First-principles data

With r2SCAN, we obtain for Pt_Ni⁰ (next to 4 Fe, 2 Ni, 2 Pd and 4 Pt) in Fe3Pt4PdNi4 (Pm) (supercell of 24 atoms) a density of states within about 0.4 eV of the Fermi energy of 0.647 states/eV per atom, an electron spin polarization in an energy window around EF of -53.60 %, a net μ_spin per cell of 30.52 μ_B and a highest spin moment of any atom of 3.461 μ_B.
Calculations on a neutral Ga-on-Sb antisite (next to 4 In) in In3GaPSb3 (P1) (32-atom cell) with r2SCAN+D3(BJ) yield a calculated energy gap between occupied and unoccupied states of 0.000 eV.
With PBEsol, we obtain for Ir_Al (site 2 of 3) in MoAl5 (P6_322) (sublattice concentration 1/40) a substitutional energy of -0.08 eV.
Calculations on H_i⁰ in Mg2FeGa3 (P6_3/mmc) (supercell of 36 atoms) with r2SCAN yield a maximum host-atom displacement of 0.162 Å.
With BLYP, we obtain for Cs3H2F (Immm) a K0 of 12 GPa.
Calculations on CsRb2Cr3Se6 (Cm) with r2SCANh yield a calculated Eg of 1.79 eV.
Calculations on TaHf2S4TeSe (Cm) with r2SCAN+D3(BJ) yield a theoretical density of 6.923 g cm⁻³, a ⟨dNN⟩ of 2.553 Å, a cell length a of 18.39 Å, a unit-cell parameter b of 3.524 Å, a length of lattice vector c of 6.773 Å and a β angle of the conventional unit cell of 107.4 deg.
Calculations on Hf2VS2Se4 (Cm) with r2SCAN+D3(BJ) yield a cell length a of 18.64 Å, a unit-cell parameter b of 3.607 Å, a length of lattice vector c of 6.062 Å, a theoretical density of 6.422 g cm⁻³, a ⟨dNN⟩ of 2.518 Å and a β angle of the conventional unit cell of 90.15 deg.